Computed values

At the r2SCAN+rVV10 level, BrFHg₃ (space group Imm2, no. 44) shows a hole effective mass along [010] of 0.13 m_0, an effective hole mass along the crystallographic c axis of 2.4 m_0 and a mh* (∥ a) of 4.2 m_0. According to r²SCAN, Au₂IrSr₆ (space group Pnnm, no. 58) has an unscreened plasma frequency of 1.91 eV, a root-mean-square Fermi velocity of 3.17 ×10⁵ m/s, a λ × ρ0 of 46.3 ×10⁻¹⁶ Ω m², a lowest free-carrier plasma energy of 1.71 eV, a Drude plasma energy (maximum over directions) of 2.11 eV and a ρ × λ (best axis) of 39.3 ×10⁻¹⁶ Ω m².